Computed values

compound	symmetry	theory	calculated band-gap energy [eV]
TaLiCl6	P-31m, trigonal	r2SCAN+rVV10	2.9
InGeNbO6	P42nm, tetragonal	HSE06	3.7
ZnNi5Y12	Immm, orthorhombic	r2SCAN	0.0
Tl2GeCl4F2	C2/m, monoclinic	r2SCAN+rVV10	3.4
RuRb2Br4F2	C2/m, monoclinic	r2SCAN+rVV10	0.9
Li2IrCl6	R-3	HSE06	0.9
UCeCs2Se6	Fm-3m, cubic	HSE06	0.8
VP4O12	C2/c	HSE06	2.9
MoBiAgO5	C2/c, monoclinic	HSE06	1.5
VBa2CsCl8	P2/m, monoclinic	HSE06	2.9
Au2Ag2PtPd2	C2/m, monoclinic	HSE06	0.0
TiMgF5	C2/c, monoclinic	HSE06	3.6